DFT results

Ga4TeSeS2 (#156), -0.8% (0001) biaxial strain by PBE+D3(BJ) -> min. optical phonon freq. at Γ (imag. as negative) 21.02 cm⁻¹
VAlO3 (#155) by MACE-MPA-0 (machine-learned potential) -> min. optical phonon freq. at Γ (imag. as negative) 180.0 cm⁻¹
RuPt (#166), +1% biaxial strain parallel to (0001), zero out-of-plane strain by PET-MAD-S 1.6 (machine-learned potential) -> min. optical phonon freq. at Γ (imag. as negative) 117.3 cm⁻¹
L10 FePd by DFT (PBEsol) -> min. optical phonon freq. at Γ (imag. as negative) 174.6 cm⁻¹
In3PAs2 (#25) by DFT (PBEsol) -> min. optical phonon freq. at Γ (imag. as negative) 40.06 cm⁻¹
Sb2Te3, sheet, -1.5% biaxial strain in its plane by DFT-LDA -> min. optical phonon freq. at Γ (imag. as negative) 49.45 cm⁻¹
TaNbC2 (#164), keeping the TaMoC2 lattice by r2SCAN meta-GGA -> min. optical phonon freq. at Γ (imag. as negative) -34.69 cm⁻¹
Sb2AlAs3 (#119) by PBE+D3(BJ) -> min. optical phonon freq. at Γ (imag. as negative) -26.20 cm⁻¹
BAl5N6 (#155) by DFT (PBE) -> min. optical phonon freq. at Γ (imag. as negative) -277.1 cm⁻¹, average electronic part of the relative permittivity 4.905, long-wavelength refractive index n∞ averaged over polarisation directions 2.215, refractive index difference ne − no 0.123
WS2, sheet, +2% biaxial strain in its plane by r2SCAN meta-GGA -> min. optical phonon freq. at Γ (imag. as negative) 291.3 cm⁻¹
GaInAlN3 (#44) by MACE-MPA-0 (machine-learned potential) -> min. optical phonon freq. at Γ (imag. as negative) -168.8 cm⁻¹
Ge2PBr, sheet by DFT-LDA -> min. optical phonon freq. at Γ (imag. as negative) 39.46 cm⁻¹
HfMoN2 (P-6m2), -4.5% biaxial strain in the (0001) plane, other dimensions held by PET-OMAD-S (machine-learned potential) -> min. optical phonon freq. at Γ (imag. as negative) 70.44 cm⁻¹
BiVO4 (#65), keeping the BiNbO4 lattice by DFT (PBE) -> min. optical phonon freq. at Γ (imag. as negative) -470.6 cm⁻¹
SrCdF4 (#166) by PET-MAD-S 1.6 (machine-learned potential) -> min. optical phonon freq. at Γ (imag. as negative) 85.31 cm⁻¹
Pb2In2O5 (#46) by SevenNet-l3i5 (machine-learned potential) -> min. optical phonon freq. at Γ (imag. as negative) 47.76 cm⁻¹
InAlN2 (#156), -0.5% (0001) biaxial strain by DFT (PBEsol) -> min. optical phonon freq. at Γ (imag. as negative) 140.9 cm⁻¹
CoNi2Cu2 (#160) by EAM (force field) -> min. optical phonon freq. at Γ (imag. as negative) 77.47 cm⁻¹
LiBiHf2O6 (#123) by MACE-MPA-0 (machine-learned potential) -> min. optical phonon freq. at Γ (imag. as negative) -251.0 cm⁻¹
Mg6ZnS7 (#166) by SevenNet-0 (machine-learned potential) -> min. optical phonon freq. at Γ (imag. as negative) 48.22 cm⁻¹
CuInCl4 (C2/m) by DFT-LDA -> min. optical phonon freq. at Γ (imag. as negative) 13.48 cm⁻¹
hexagonal WSi2, -4.5% (0001) biaxial strain by DFT (PBE) -> min. optical phonon freq. at Γ (imag. as negative) 150.2 cm⁻¹
BaAl4 (#139), +3% (001) biaxial strain by PBE+D3 -> min. optical phonon freq. at Γ (imag. as negative) 63.42 cm⁻¹
Na2CaH2Cl2 (#123) by SevenNet-l3i5+D3(BJ) (machine-learned potential) -> min. optical phonon freq. at Γ (imag. as negative) -400.9 cm⁻¹
In3AlP3Sb (#38) by DFT-LDA -> min. optical phonon freq. at Γ (imag. as negative) 47.29 cm⁻¹
HfZrO4 (#115), +1.5% biaxial strain parallel to (001), zero out-of-plane strain by DFT-LDA -> min. optical phonon freq. at Γ (imag. as negative) 80.07 cm⁻¹
Pb2CGe (#115) by DFT (PBEsol) -> min. optical phonon freq. at Γ (imag. as negative) 40.62 cm⁻¹
Ni4Cu3Sn7 (#156) by MACE-MPA-0 (machine-learned potential) -> min. optical phonon freq. at Γ (imag. as negative) 10.04 cm⁻¹
In5Sb4Bi (#119) by PET-OMAD-S (machine-learned potential) -> min. optical phonon freq. at Γ (imag. as negative) 30.68 cm⁻¹
NaLiMn2S4 (Pm) by MACE-MPA-0 (machine-learned potential) -> min. optical phonon freq. at Γ (imag. as negative) 34.99 cm⁻¹
Pb3Si (#156) by PET-MAD-S 1.6 (machine-learned potential) -> min. optical phonon freq. at Γ (imag. as negative) 14.92 cm⁻¹
GaHfAs2F (P-6m2) by PET-MAD-S 1.6 (machine-learned potential) -> min. optical phonon freq. at Γ (imag. as negative) -50.75 cm⁻¹